With r²SCAN, we obtain for HfRhPtPd (Pmmm, orthorhombic) a calculated energy gap of 0.00 eV.